DFT results

r2SCAN+rVV10 predicts that non-polar orthorhombic (Pbcn) Hf0.5Zr0.5O2 with S on 3.12% of the anion sites (σ = 0, single SQS configuration, Hf16Zr16O62S2) has an ECN of S of 3.7 and an average bond length of S of 2.531 Å.